Within ωB97X-D3(BJ), the product complex (PC) for TiH3I + H2 → TiH4 + HI (protolysis, gas phase) (spin-zero state) is found to have a H-I distance (bond that the reaction forms) of 1.62 Å and a H-I Mayer bond order (bond that the reaction forms) of 0.95.
Within ωB97X-D3(BJ), the MoI4···N2H4 precursor complex on the gas-phase protolysis pathway to Mo(NH2NH)I3 + HI (total spin 1) is found to have a H-I distance (bond that the reaction forms) of 2.93 Å and a H-I Mayer bond order (bond that the reaction forms) of 0.03.